First-principles data

| Compound | Case | Functional | Remark | Thermodynamic transition level ε(+4/+3) relative to the valence band maximum of amorphous InGaZnO₄ [eV] |
|---|---|---|---|---|
| near-interface C_O with added H in a-SiO₂/a-InGaZnO₄ (model 2) | depth in a-SiO₂ = 1.7 Å, relative to interface 1 | HISS | one site in one model; the passivant doesn't stay bonded at the defect; includes a wider rearrangement of the stack; an unsure charge correction; the same calculation in HSE06 missed its lab check | 1.61 |